First-principles data

KPd8Se4Br8 in P-4m2 by r2SCAN meta-GGA → shear modulus G 6 GPa, E 15 GPa
CoGeTeO6 in P42nm, V_O⁰ center, μ_O at the O-rich limit by r2SCAN meta-GGA → formation enthalpy 2.43 eV
La3TaS7 in P63mc by r2SCAN meta-GGA → E_form -2.04 eV atom⁻¹
DyZnAsO in R-3m by HSE06 hybrid DFT (remark: 4f levels left out) → calculated bandgap 1.35 eV
TlGdW2O8 in I-4, (112) surface by r2SCAN meta-GGA → γ_surf 0.27 J/m^2
Ba2Sc12Pd10CuSb12S2 in P-4m2 by r2SCAN meta-GGA → net spin moment 0.00 μB per atom
(001)-oriented NiGa4 surface in I4/mmm, slab: large by RPBE (remark: relaxed again to a volume 8% larger than its try's) → ΔE_H (RPBE) 0.13 eV
Li3Pd2 in I4/mmm by r2SCAN+D4 → cell volume per atom 13.4 A^3/atom